We ran HISS on Si on Hf's site next to a vacancy of O in monoclinic HfO2 in P21/c (on the O site with 3 Hf neighbours at a mean 2.08 Å, net spin 0 μB at charge 0 and 1 μB at charge -1) (remark: this method missed its lab check) and found that its acceptor level (−1/0) above Ev is 5.21 eV and its acceptor level (−1/0) below Ec is 1.37 eV. We ran ωB97M-V without VV10//ωB97X-D3(BJ) on gaseous PdMe2(PMe3) (name: dimethyl(trimethylphosphine)palladium) (remark: not checked against measurements) and found that its mean electronic polarisability at zero frequency is 19.7 Å^3. We ran DFT-HSE06 on Ge on Y's site next to Ge on Y's site in cubic Y2O3 in Ia-3 (charge -1, spin 1/2, on the Y site with 6 O at a mean 2.28 Å and the Y site with 6 O at a mean 2.28 Å, about C1 symmetry, nucleus: Ge with 3 O at 1.78 to 1.87 Å, part of the defect and with the most spin) (remark: this charge is never the stable one) and found that its germanium-73 quadrupole coupling constant (QCC) is 31.3 MHz, its electric field gradient asymmetry parameter is 0.74, its N↑ − N↓ in the atom's Voronoi cell is 0.502 electrons, its Ns↑ − Ns↓ in the atom's PAW sphere is 0.222 electrons, its p-orbital spin population in the atom's PAW sphere is 0.159 electrons and its atomic d spin population ρd (PAW sphere) is 0.003 electrons. We ran DFT-PBEsol on the solute Co on the (111) surface of Cu in Fm-3m (unreconstructed, with the B step (close-packed, with a triangular microfacet), on the vicinal (332) surface with terraces 11.7 Å wide, one Co per 7.6 Å of step, with Co in place of a top-layer Cu atom in the terrace's middle) (remark: converged only to about 0.04 eV) and found that its work function change relative to the clean surface is 0.06 eV. When gaseous ZnMe(SiMe3) (name: methyl(trimethylsilyl)zinc) is calculated with binary-encounter-Bethe (BEB) theory on G0W0 levels//ωB97X-D3(BJ) (remark: not checked against measurements), the Maxwellian EII rate coefficient at kT_e = 2 eV is 6.8e-16 m³/s, the Maxwellian EII rate coefficient at kT_e = 3 eV is 4.9e-15 m³/s, the Maxwellian EII rate coefficient at kT_e = 5 eV is 3e-14 m³/s and the Maxwellian EII rate coefficient at kT_e = 10 eV is 1.5e-13 m³/s. When a free-standing (211) film of 5 cation layers cut from antipolar orthorhombic (Pbca) Hf0.5Zr0.5O2 (indexed on a 10.0 × 5.2 × 5.1 Å cell, Hf and Zr in alternate planes, in-plane lattice relaxed, with areas as cut, bare) is calculated with r²SCAN+rVV10 (remark: not checked against measurements; the k-mesh can miss a band edge), the higher of the two faces' vacuum levels minus the valence band edge energy is 7.16 eV, the ionization energy of the surface with the lower vacuum level is 7.11 eV, the higher-vacuum-level-side electron affinity is 3.08 eV, the electron affinity Eea of the termination with the lower vacuum energy is 3.02 eV and the calculated energy gap (counting any surface states) is 4.09 eV. We ran r²SCAN+rVV10//rev-vdW-DF2 on (CH3)3CNH2* → CH3C(CH2)(CH3)NH2* + H* on Ru(0001) precovered with 11.8 F/nm² (in-plane cell area 1.02 nm²) (remark: the same calculation in rev-vdW-DF2 missed its lab check on clean surfaces' barriers; the barrier may be too high, as the path starts above the reactants' lowest state; any barrier to entering the layer is left out) and found that its transition-state energy relative to the gas-phase reactant is -0.80 eV. When the Zn(Ga)-Mg(Ga) associate in monoclinic Ga2O3 (charge -1, spin 1/2, on the Ga site with 4 O at a mean 1.84 Å and the Ga site with 6 O at a mean 2.00 Å, about C1 symmetry, nucleus: Zn with 4 O at 1.89 to 1.99 Å, part of the defect, 1.99 Å from the atom with the most spin) is calculated with DD-PBE0 on HSE06 geometries, the CQ(⁶⁷Zn) is 25.1 MHz and the N↑ − N↓ in the atom's Voronoi cell is 0.004 electrons.